Computed values

We ran HISS on defect complex of an oxygen vacancy and an added nitrogen atom near the a-Hf0.5Zr0.5O2/a-SiO2 heterointerface (1.2 Å into the amorphous Hf0.5Zr0.5O2 from interface 1) (remark: one site in one model; a nearby site is lower; a lower state of another sort isn't counted; a lower structure may be missing; the defect moves or rebonds away from this site; includes a wider rearrangement of the stack; its depth differs with its charge; not checked against measurements) and found that its nitrogen binding energy (positive when bound, relative to the free atom) for a charge-conserving reaction at q = +2 is 2.24 eV.

When a pair made of a substitutional Nb impurity at the Zr site and interstitial F in monoclinic O2Zr (charge +1, spin 1/2, about C1 symmetry, nucleus: Zr with 7 O at 2.05 to 2.28 Å, 4.27 Å from the atom with the most spin) is calculated with PBEsol on HSE06 geometries (remark: a lower, rearranged state exists), the ⁹¹Zr nuclear quadrupole coupling constant (NQCC) is -27.0 MHz and the site spin magnetisation (Voronoi-cell integration) is 0.007 electrons.

When Cl bound to the Mo vacancy in CMo2 (No. 60) (Cl next to 3 Mo and 4 C, host C displaced off the lattice sites, including the vacancy's formation, Cl taken from HCl with release of H2, removed Mo referred to the pure element) is calculated with r2SCAN (remark: not checked against measurements), the dissolution energy neglecting zero-point vibrations is 4.35 eV and the heat of solution with zero-point correction is 4.36 eV.

We ran DD-r2SCAN on a pair made of a substitutional Mg impurity at the Ga site and a substitutional Se impurity at the As site in zinc blende AsGa (No. 216) (in its lowest form at each charge) and found that its algebraically smallest eigenvalue of Pij, the elastic dipole tensor, in the 0 charge state (positive if the crystal expands) is 3.5 eV, its intermediate principal elastic dipole component, charge 0 (sign convention: positive = expansive) is 4.4 eV and its largest principal value of the elastic dipole tensor in charge state 0 (positive for lattice expansion) is 4.4 eV.

We ran RPBE//rev-vdW-DF2 on the reaction Zr(CH3O)* + H* → Zr* + CH3OH* on Al-terminated D023-ZrAl3(110) (remark: the saddle is only one stage's, and another may be higher; DFT didn't follow the whole path) and found that its reaction barrier referenced to the separately adsorbed reactants is 2.20 eV.

When gaseous TaOF3 (name: trifluorooxotantalum) is calculated with binary-encounter-Bethe (BEB) theory on G0W0 levels//ωB97X-D3(BJ) (remark: not checked against measurements), the total cross section for ionization by electron impact at 200 eV is 7.93 Å², the total cross section for ionization by electron impact at 500 eV is 5.20 Å² and the total cross section for ionization by electron impact at 1000 eV is 3.30 Å².

We ran r2SCAN+rVV10 on a surface Ta atom (bonded to 10 Ta, and to 2 Cl of the adsorbate; level with the adsorbate-free surface's top heavy atom) beside reacted WCl5 (split into ClW (on Ta) and 4 × Cl (on Ta)) on Ta(110) (clean surface) (coverage 0.81 per nm²) (remark: other products may be lower) and found that its shortest Ta-Ta bond distance is 2.75 angstrom, its maximum Ta–Ta bond length is 3.33 angstrom, its distance from Ta to the nearest Cl atom of the adsorbate is 2.52 angstrom and its maximum Ta–Cl bond distance to the adsorbate is 2.89 angstrom.

We ran optB88-vdW//rev-vdW-DF2 on Ir(CH2CHCH2)(CO)(a) → Ir(CH2CHCH2)(a) + CO(a) on the iridium (100) surface (remark: the same calculation in rev-vdW-DF2 missed its lab check) and found that its activation energy (Ea) relative to the adsorbed reactant state is 0.22 eV.